formula, case, theory, remark, result
"reaction SiH(SiH₃)₂-SiH₃ + H2O (Si-Si cleavage, aqueous, Si cluster model)", "2 further explicit waters, in pure water, direct path with no adduct", ωB97M-V/C-PCM//B3LYP-D4, this method missed its lab check, "overall free-energy barrier ΔG‡ (25 °C, largest climb from the reactants or any earlier minimum) 161.8 kJ/mol; log₁₀(k_TST/s⁻¹) per bond (pure H₂O, 25 °C) -15.6"
amorphous In-Zn oxide (In:Zn = 1:2), "O atom (bonded to 2 In and 2 Zn; 2.87 Å from the defect) at an O vacancy holding one H (charge +1; as H on metal; the missing O was bonded to 4 Zn; nearest metals Zn at 1.9 Å, Zn at 1.9 Å, Zn at 2.4 Å, Zn at 3.1 Å and Zn at 3.2 Å)", LAK on r²SCAN geometries, such values missed their lab check; a learned potential made the glass, ¹⁷O quadrupolar coupling constant C_Q -2.02 MHz